Crystal  Symmetry  Case  Functional  Remark  Result  measured
PbGeO4  I41md  -  PBE  doubtful: the cell and its end members may not have kept one structure  energy of mixing ΔE_mix (reference states: PbO2 and GeO2, both in space group P42/mnm) 88.34 meV atom⁻¹  -
HfNiGe  F-43m  -2.4% biaxial strain in the (001) plane  r2SCAN  -  electron effective mass m* 0.69 m_0  -
B2 YMg  Pm-3m  -  AM05  -  density of states within about 0.2 eV of the Fermi energy 1.247 states/eV per atom; mean magnitude of the group velocity on the Fermi surface 2.895 10⁵ m/s  -
rhombohedral Al4C3  R-3m  -1% biaxial strain in the (0001) plane  PBEsol  -  frequency of the lowest Γ-point optical mode (negative values denote imaginary frequencies) 166.3 1/cm; direction-averaged optical dielectric constant 8.034; direction-averaged n(0) 2.834  unstrained Al4C3 (hexagonal, R-3m): refractive index 2.7 (at 589 nm)